Crystal, Symmetry, Functional, ΔEf [eV per atom]
rhombohedral AgGa2Sr, #166, r2SCAN, -0.35
tetragonal GaGe2Y2, #127, r2SCAN, -0.79